Calculated properties

- TiZrTe4 in No. 10: SCAN (remark: doubtful: it includes the strain energy of another functional's geometry) heat of formation -0.85 eV/atom